r²SCAN run on SnGaAl3Sb2Te (space group Cm) finished: crystal density = 4.460 g/cm^3, average nearest-neighbor distance = 2.653 Å, unit-cell parameter a = 8.761 Å, lattice parameter b = 8.752 Å, c-axis length = 7.588 Å, β angle of the conventional unit cell = 124.9 degrees
r²SCAN+rVV10 run on MoSnW2S8 (space group P3m1) finished: crystal density = 6.067 g/cm^3, average nearest-neighbor distance = 2.449 Å, unit-cell parameter a = 3.272 Å, c-axis length = 24.76 Å, mean distance d_avg of the 6 nearest atoms from the Sn site = 2.507 Å
r²SCAN run on ordered In0.25Al0.75As0.25P0.75 (space group R3m) finished: crystal density = 3.376 g/cm^3, average nearest-neighbor distance = 2.404 Å, unit-cell parameter a = 3.982 Å, c-axis length = 39.08 Å, mean distance d_avg of the 4 nearest atoms from the P site = 2.439 Å
r²SCAN run on RuTa3 (space group P4/mmm) finished: crystal density = 15.91 g/cm^3, average nearest-neighbor distance = 2.781 Å, unit-cell parameter a = 3.201 Å, c-axis length = 6.560 Å, mean distance d_avg of the 14 nearest atoms from the Ru site = 2.964 Å
r²SCAN run on Fe4AsP (space group Imma) (remark: not the ground state) finished: crystal density = 7.371 g/cm^3, average nearest-neighbor distance = 2.306 Å, unit-cell parameter a = 5.156 Å, lattice parameter b = 5.167 Å, c-axis length = 11.14 Å, mean distance d_avg of the 9 nearest atoms from the P site = 2.428 Å
r²SCAN run on GaRh2Li (space group Fm-3m) finished: crystal density = 9.182 g/cm^3, average nearest-neighbor distance = 2.550 Å, unit-cell parameter a = 5.890 Å, mean distance d_avg of the 8 nearest atoms from the Ga site = 2.550 Å
r²SCAN run on SnGe6C (space group Pm) finished: crystal density = 5.595 g/cm^3, average nearest-neighbor distance = 2.260 Å, unit-cell parameter a = 6.375 Å, lattice parameter b = 3.861 Å, c-axis length = 6.830 Å, β angle of the conventional unit cell = 90.13 degrees
r²SCAN run on TaNb2Mo (space group Immm) finished: crystal density = 11.09 g/cm^3, average nearest-neighbor distance = 2.775 Å, unit-cell parameter a = 3.246 Å, lattice parameter b = 4.565 Å, c-axis length = 9.353 Å, mean distance d_avg of the 14 nearest atoms from the Ta site = 3.014 Å
r²SCAN run on rock salt ZrN (space group Fm-3m), under uniaxial strain of +1.2% in the [001] direction finished: crystal density = 7.191 g/cm^3, average nearest-neighbor distance = 2.288 Å, min. Zr–1NN distance = 2.288 Å, longest center-to-vertex distance in the Zr coordination polyhedron = 2.321 Å, average transverse strain = -0.211 %; vs experiment: unstrained ZrN (B1, Fm-3m): density = 7.3 g/cm³ (X-ray)
r²SCAN run on Ti2CN4 (space group P-3m1) finished: crystal density = 3.692 g/cm^3, average nearest-neighbor distance = 1.646 Å, unit-cell parameter a = 3.303 Å, c-axis length = 7.796 Å, mean distance d_avg of the 4 nearest atoms from the Ti site = 1.986 Å
GGA-PBEsol run on MnKS2 (space group I-4m2) (remark: not the ground state) finished: crystal density = 2.980 g/cm^3, average nearest-neighbor distance = 2.509 Å, unit-cell parameter a = 3.674 Å, c-axis length = 13.06 Å, mean distance d_avg of the 2 nearest atoms from the S site = 2.265 Å
HSE run on ordered AgIn0.5Ga0.5Te0.5Se1.5 (space group P1) finished: crystal density = 5.653 g/cm^3, average nearest-neighbor distance = 2.538 Å, unit-cell parameter a = 6.146 Å, lattice parameter b = 6.233 Å, c-axis length = 7.266 Å, mean bond length at the In site for 4-fold coordination = 2.656 Å
r²SCAN run on Y4N2O3 (space group C2/m) finished: crystal density = 5.070 g/cm^3, average nearest-neighbor distance = 2.244 Å, unit-cell parameter a = 11.25 Å, lattice parameter b = 3.420 Å, c-axis length = 8.736 Å, β angle of the conventional unit cell = 122.8 degrees
HSE run on LaAuO2 (space group P6_3/mmc) finished: crystal density = 9.518 g/cm^3, average nearest-neighbor distance = 2.479 Å, unit-cell parameter a = 3.714 Å, c-axis length = 10.75 Å, mean distance d_avg of the 6 nearest atoms from the Au site = 2.652 Å
r²SCAN run on MgCaCs2F6 (space group Fm-3m) finished: crystal density = 4.518 g/cm^3, average nearest-neighbor distance = 2.274 Å, unit-cell parameter a = 8.676 Å, mean distance d_avg of the 12 nearest atoms from the Cs site = 3.070 Å
r²SCAN run on Cd2STe (space group I41/amd) finished: crystal density = 6.576 g/cm^3, average nearest-neighbor distance = 2.721 Å, unit-cell parameter a = 5.803 Å, c-axis length = 11.53 Å, mean bond length at the Te site for 6-fold coordination = 2.976 Å
r²SCAN run on Zr4GeC2S (space group P-6m2) finished: crystal density = 6.380 g/cm^3, average nearest-neighbor distance = 2.437 Å, unit-cell parameter a = 3.385 Å, mean distance d_avg of the 3 nearest atoms from the Zr site = 2.320 Å
GGA-PBEsol run on SrMgCdInSn (space group C2) finished: crystal density = 5.661 g/cm^3, average nearest-neighbor distance = 2.977 Å, mean bond length at the Mg site for 4-fold coordination = 2.890 Å, mean bond length at the Cd site for 4-fold coordination = 2.890 Å
r²SCAN run on ordered MnFe2Al1.5In1.5 (space group I4/mmm) finished: crystal density = 6.921 g/cm^3
r²SCAN run on PdNb3 (space group Pm-3n) finished: crystal density = 9.245 g/cm^3, average nearest-neighbor distance = 2.662 Å, unit-cell parameter a = 5.172 Å, mean distance d_avg of the 12 nearest atoms from the Pd site = 2.891 Å
r²SCAN run on ordered W1.5Mo0.5Ru (space group Cmmm) finished: crystal density = 15.50 g/cm^3, average nearest-neighbor distance = 2.648 Å, unit-cell parameter a = 4.404 Å, lattice parameter b = 13.46 Å, c-axis length = 3.070 Å, mean first-shell distance at the W site = 2.777 Å
r²SCAN run on InSe (space group I4/mcm) finished: crystal density = 5.685 g/cm^3, average nearest-neighbor distance = 2.817 Å, unit-cell parameter a = 8.149 Å, c-axis length = 6.819 Å, mean bond length at the Se site for 2-fold coordination = 2.620 Å; vs experiment: InSe (phase not stated): density = 5.55 g/cm³
r²SCAN run on Sn2CuPd3 (space group P4/mmm) finished: crystal density = 10.38 g/cm^3, average nearest-neighbor distance = 2.762 Å, unit-cell parameter a = 3.320 Å, c-axis length = 9.003 Å, mean distance d_avg of the 9 nearest atoms from the Sn site = 2.819 Å
r²SCAN run on Tl2YLuTe3S (space group Pm) finished: crystal density = 6.971 g/cm^3, average nearest-neighbor distance = 2.998 Å, unit-cell parameter a = 7.436 Å, lattice parameter b = 4.305 Å, c-axis length = 8.486 Å, β angle of the conventional unit cell = 107.5 degrees